Within r2SCAN+U+rVV10, CrAgCs₂I₆ (Fm3̄m) is found to have a largest spin moment within a sphere of 3.34 μB. Within r2SCAN+U, MnB₂S₄O₁₆ (P2₁/c) is found to have a largest spin moment within a sphere of 4.29 μB, a mean spin splitting in the top 1 eV of filled states of 0.004 eV, a mean spin splitting in the bottom 1 eV of empty states of 0.014 eV and a best other order less best altermagnet of 0.0 meV per magnetic atom. LiCrF4 (P21/c) was studied in r2SCAN+U, where its largest spin moment within a sphere equals 2.37 μB, its mean spin splitting in the top 1 eV of filled states equals 0.011 eV, its mean spin splitting in the bottom 1 eV of empty states equals 0.011 eV and its best other order less best altermagnet equals 0.0 meV per magnetic atom. mu-Co₇Nb₆ was studied in r2SCAN, where its largest spin moment within a sphere equals 1.90 μB. CoHf₄N₂ (Cmcm) was studied in r2SCAN, where its largest spin moment within a sphere equals 0.79 μB. Mn2FeRuN4 (P1) was studied in r2SCAN, where its largest spin moment within a sphere equals 2.77 μB. V₄O₅F₇ (P1) was studied in r2SCAN+U, where its largest spin moment within a sphere equals 0.80 μB. MnSrS₂ (P2₁/c) was studied in r2SCAN, where its largest spin moment within a sphere equals 4.02 μB and its best other order less best altermagnet equals -0.6 meV per magnetic atom. CuMnP2O7 (C2) was studied in r2SCAN+U, where its largest spin moment within a sphere equals 4.11 μB. Within r2SCAN+U, Mn₂Li₆O₇ (P1̄) is found to have a largest spin moment within a sphere of 2.54 μB. MnPd5Pt2 (Pbam) was studied in r2SCAN, where its largest spin moment within a sphere equals 4.14 μB and its best other order less best altermagnet equals -5.6 meV per magnetic atom. Within r2SCAN, MgScCa (P4/nmm) is found to have a largest spin moment within a sphere of 0.29 μB.